Computed values

At the r²SCAN+rVV10 level, GdVO4 (space group I41/amd, #141) shows a net magnetic moment of 0.0 μB/atom.

At the DFT (PBE) level, Li2SrTe2 (space group P-3m1, #164) shows a net magnetic moment of 0.0 μB/atom.

According to DFT (r2SCAN), Cs3PO3S (space group Pnma, #62) has a net magnetic moment of 0.0 μB/atom.

At the DFT (r2SCAN) level, LiMnTe2 (space group Pna21) shows a net magnetic moment of 1.0 μB/atom.

According to DFT (PBE), LiLa2FeO6 (space group I4/m, #87) has a net magnetic moment of 0.0 μB/atom.

At the rev-vdW-DF2 level, Te2Br (space group C2/m) shows a net magnetic moment of 0.0 μB/atom.

At the DFT (PBE) level, RbCuS (space group Cmcm, #63) shows a net magnetic moment of 0.0 μB/atom.

According to r²SCAN+U, Mn4Pd9O26 (space group P2/m, #10) (remark: the magnetic order is undecided) has a net magnetic moment of 0.3 μB/atom.

According to hybrid DFT (HSE06), NaTl2LuF6 (space group I4/m, #87) has a net magnetic moment of 0.0 μB/atom.

According to DFT (r2SCAN), Tb2O3 (space group P63/mmc, #194) (remark: 4f moments left out) has a net magnetic moment of 0.0 μB/atom.

According to r²SCAN+rVV10, Ba2As (space group I-42d, #122) has a net magnetic moment of 0.0 μB/atom.

At the r²SCAN+U level, MnHf(BO3)2 (space group C2, #5) shows a net magnetic moment of 0.0 μB/atom.

According to DFT (r2SCAN), NaTl2MoF6 (space group Fm-3m, #225) has a net magnetic moment of 0.3 μB/atom.

According to DFT (r2SCAN), V6GeSb (space group Pm-3, #200) has a net magnetic moment of 0.0 μB/atom.

At the DFT (PBE) level, Na2CdPb (space group F-43m) shows a net magnetic moment of 0.0 μB/atom.

According to r²SCAN+rVV10, Ca2PI (space group R-3m, #166) has a net magnetic moment of 0.0 μB/atom.

At the DFT (PBE) level, Na3Ir4Si4 (space group I-43m) shows a net magnetic moment of 0.0 μB/atom.

At the PBE+U level, MnV2O5 (space group Cc) shows a net magnetic moment of 0.0 μB/atom.

According to r²SCAN+U, Bi2FeO2F4 (space group Cmce, #64) has a net magnetic moment of 0.0 μB/atom.

At the r²SCANh level, NaLi2MgAlS4 (space group Cc, #9) shows a net magnetic moment of 0.0 μB/atom.

According to DFT (r2SCAN), Ca2InAl3P4 (space group P3m1, #156) has a net magnetic moment of 0.0 μB/atom.

At the DFT (r2SCAN) level, TlGd3O6 (space group C2/m, #12) shows a net magnetic moment of 0.0 μB/atom.

According to DFT (r2SCAN), CuNbS2 (space group P-3m1, #164) has a net magnetic moment of 0.0 μB/atom.

According to DFT (PBE), Zr3Fe3BeGe2 (space group P-62m, #189) has a net magnetic moment of 0.0 μB/atom.